Calculated properties

| Crystal | Space group | Case | Theory | Remark | E_vac − E_CBM [eV] |
|---|---|---|---|---|---|
| HgGa4Sb4Te (11-20) surface | No. 160 | 6.5 Å thin film | optPBE-vdW | - | 4.69 |
| LiMgBN2 | I-4m2 | (100) surface, 11.3 Å film | hybrid DFT (HSE06) | - | 1.88 |
| Zr3S2Se4 | - | neutral Zr vacancy (next to 4 S and 2 Se) in a sheet, 27-atom cell | DFT (PBEsol) | doubtful | 4.82 |
| Ba4SiGe (11-20) surface | No. 166 | 11.1 Å thin film | hybrid DFT (HSE06) | - | 2.18 |
| CuCd2InSe4 (010) surface | No. 8 | 4.2 Å thin film | hybrid DFT (HSE06) | - | 3.58 |
| Ga3AlPSb3 | - | (11-20) film, about 8 Å thick (on the ordered crystal's own axes), with As for the outermost Sb | BEEF-vdW | - | 4.16 |
| RbHgBiBr6 (11-20) surface | No. 149 | 3.7 Å thin film | DFT (LDA) | - | 3.57 |
| Ag2WSe4 | No. 121 | two-dimensional crystal, 2 ML | rVV10 | - | 4.26 |